Compound, Case, Theory, Remark, Result
a 5-layer stack of MoSe2 in AbA BcB AbA BcB CaC stacking, "sites lettered from the bottom, anions in capitals", rev-vdW-DF2 with spin-orbit coupling, not checked against measurements, mean electrostatic potential at layer 2's atoms minus layer 1's (from the bottom) -40.8 mV; mean electrostatic potential at layer 3's atoms minus layer 2's (from the bottom) 49.8 mV; mean electrostatic potential at layer 4's atoms minus layer 3's (from the bottom) -52.7 mV; mean electrostatic potential at layer 5's atoms minus layer 4's (from the bottom) -63.1 mV
GaS multilayer of 4 layers stacked AbbA-CaaC-BccB-CbbC, "bottom-up stacking notation, uppercase anions", DFT-LDA, not checked against measurements, mean electrostatic potential at layer 2's atoms minus layer 1's (from the bottom) 29.3 mV; mean electrostatic potential at layer 3's atoms minus layer 2's (from the bottom) 24.0 mV; mean electrostatic potential at layer 4's atoms minus layer 3's (from the bottom) -6.2 mV
5-layer stack of H-MoTe2 in AbA BcB CaC BcB CaC stacking, "bottom-up stacking notation, uppercase anions", rev-vdW-DF2, not checked against measurements, mean electrostatic potential at layer 2's atoms minus layer 1's (from the bottom) -47.7 mV; mean electrostatic potential at layer 3's atoms minus layer 2's (from the bottom) -54.6 mV; mean electrostatic potential at layer 4's atoms minus layer 3's (from the bottom) 51.1 mV; mean electrostatic potential at layer 5's atoms minus layer 4's (from the bottom) -62.7 mV
3-layer stack of α-In2Se3-type In2S3 (fourfold side up) in AcBbA BaCcB CbAaC stacking, "bottom-up stacking notation, uppercase anions", DFT-LDA, "not checked against measurements; rough, as the gap is nearly or fully closed", mean electrostatic potential at layer 2's atoms minus layer 1's (from the bottom) 752.1 mV; mean electrostatic potential at layer 3's atoms minus layer 2's (from the bottom) 781.4 mV
AbbA-BccB-CaaC-BccB-stacked 4-layer GaSe, "bottom-up stacking notation, uppercase anions", DFT-LDA, not checked against measurements, mean electrostatic potential at layer 2's atoms minus layer 1's (from the bottom) -21.3 mV; mean electrostatic potential at layer 3's atoms minus layer 2's (from the bottom) -32.1 mV; mean electrostatic potential at layer 4's atoms minus layer 3's (from the bottom) 23.3 mV
a 6-layer stack of BN in Ab Bc Ab Ca Ab Bc stacking, "sites lettered from the bottom, anions in capitals", rev-vdW-DF2 with spin-orbit coupling, not checked against measurements, mean electrostatic potential at layer 2's atoms minus layer 1's (from the bottom) 157.1 mV; mean electrostatic potential at layer 3's atoms minus layer 2's (from the bottom) -133.9 mV; mean electrostatic potential at layer 4's atoms minus layer 3's (from the bottom) -136.7 mV; mean electrostatic potential at layer 5's atoms minus layer 4's (from the bottom) 134.8 mV; mean electrostatic potential at layer 6's atoms minus layer 5's (from the bottom) 108.0 mV
WSe2 (N = 6) in the AbA–CaC–BcB–CaC–AbA–BcB stacking order, "bottom-up stacking notation, uppercase anions", DFT-LDA, not checked against measurements, mean electrostatic potential at layer 2's atoms minus layer 1's (from the bottom) 78.3 mV; mean electrostatic potential at layer 3's atoms minus layer 2's (from the bottom) 63.7 mV; mean electrostatic potential at layer 4's atoms minus layer 3's (from the bottom) -63.6 mV; mean electrostatic potential at layer 5's atoms minus layer 4's (from the bottom) -65.5 mV; mean electrostatic potential at layer 6's atoms minus layer 5's (from the bottom) -78.3 mV